Calculated properties

GGA-PBEsol predicts that Zn2SSe (R3m) (+0.8% uniaxial strain along [0001]) has an energy relative to the unstrained cell of 0.396 meV/atom and a uniaxial stress, positive in tension of 0.860 GPa.
r2SCAN meta-GGA gives tetragonal Si3Sn (#115) (under biaxial strain of +1.6% in the (001) plane) an energy relative to the unstrained cell of 5.163 meV/atom and a mean in-plane stress, positive in tension of 2.158 GPa.
r2SCAN meta-GGA gives sphalerite-type CdTe (ε_biax = +1.5% in the (001) plane, all other strains zero) an energy relative to the unstrained cell of 3.570 meV/atom and a mean in-plane stress, positive in tension of 1.224 GPa.
PET-MAD-S 1.6 (machine-learned potential) gives ZrBeSi (P63/mmc) (-3% biaxial strain in the (11-20) plane) an energy relative to the unstrained cell of 24.97 meV/atom and a mean in-plane stress, positive in tension of -9.796 GPa.
GGA-PBE gives orthorhombic In4Al2P3As3 (#25) (ε_biax = -3% in the (001) plane, all other strains zero) an energy relative to the unstrained cell of 21.21 meV/atom and a mean in-plane stress, positive in tension of -4.671 GPa.
SevenNet-0 (machine-learned potential) predicts that cubic Ce3Tl (#221) (under biaxial strain of +2% in the (001) plane) has an energy relative to the unstrained cell of 3.318 meV/atom and a mean in-plane stress, positive in tension of 0.836 GPa.
EAM (force field) predicts that Fe4Co2PtNi (C2/m) (+1% biaxial strain in the (001) plane) has an energy relative to the unstrained cell of 2.105 meV/atom and a mean in-plane stress, positive in tension of 2.846 GPa.
GGA-PBEsol gives a 2D slab of Sb2Te3 (+1.5% in-plane biaxial strain) an energy relative to the unstrained cell of 2.897 meV/atom and a mean in-plane stress, positive in tension of 1.133 N/m.
PET-OMAD-S (machine-learned potential) predicts that tetragonal NbO2 (#141) (under biaxial strain of -0.5% in the (110) plane) has an energy relative to the unstrained cell of 0.462 meV/atom and a mean in-plane stress, positive in tension of -1.254 GPa.
PET-OMAD-S (machine-learned potential) gives Zr3Ti4N7 (C2/m) (-0.8% uniaxial strain along [001]) an energy relative to the unstrained cell of 0.810 meV/atom and a uniaxial stress, positive in tension of -3.124 GPa.
GGA-PBEsol predicts that tetragonal ZrTi3O8 (#115) (uniaxial strain ε = +0.75% along [110]) has an energy relative to the unstrained cell of 0.297 meV/atom and a uniaxial stress, positive in tension of 1.125 GPa.
r2SCAN meta-GGA predicts that tetragonal TiGeO4 (#113) (under biaxial strain of -1.5% in the (001) plane) has an energy relative to the unstrained cell of 6.002 meV/atom and a mean in-plane stress, positive in tension of -6.204 GPa.
DFT-LDA predicts that a 2D slab of WS2 (+2.4% in-plane biaxial strain) has an energy relative to the unstrained cell of 18.33 meV/atom and a mean in-plane stress, positive in tension of 4.205 N/m.
PET-OMAD-S+D3(BJ) (machine-learned potential) predicts that In3GaSe4 (P3m1) (-1% biaxial strain in the (0001) plane) has an energy relative to the unstrained cell of 1.545 meV/atom and a mean in-plane stress, positive in tension of -0.946 GPa.
vdW-DF-cx predicts that 2H-SnS2 (P-3m1) (+0.5% biaxial strain in the (0001) plane) has an energy relative to the unstrained cell of 0.494 meV/atom and a mean in-plane stress, positive in tension of 0.682 GPa.
MEAM (force field) predicts that orthorhombic PdNi2 (#71) (ε_biax = +2% in the (010) plane, all other strains zero) has an energy relative to the unstrained cell of 11.83 meV/atom and a mean in-plane stress, positive in tension of 7.227 GPa.